{"compound": "Ga on As's site near the interface of Al2O3 on In0.5Ga0.5As(110)", "system": "9.1 Å into the In0.5Ga0.5As from interface 2, the lower (110) face of In0.5Ga0.5As against Al2O3, at a site bonded to 2 Ga + 2 In", "method": "HSE06", "remark": "one site in one model; this method missed its lab check; includes rebonding", "trap energy ET − Ev in In0.5Ga0.5As band-edge reference, vertical transition -1 → 0 [eV]": 0.15, "E_relax after vertical transition (-1 → 0) [eV]": 0.29, "ΔQ (0/-1) [amu^½ Å]": 10.0}